We ran SOGGA on trigonal TaNb5 [#164] and found that its formation energy is 0.00 eV/atom. We ran PBEsol on trigonal Sc4CuAuZnAl [#156] (superlattice with 3/3 periodicity) and found that its formation energy is -0.47 eV/atom. We ran PET-OMat-S (machine-learned potential) on tetragonal gallium sesquitelluride [#109] and found that its formation energy is -0.32 eV/atom. As measured, Ga2Te3 (α, F-43m) has a formation enthalpy of -239 kJ/mol. When monoclinic Ni2GaSnAl [#10] (superlattice with 1/1 periodicity) is calculated with r2SCAN+rVV10, the formation energy is -0.38 eV/atom.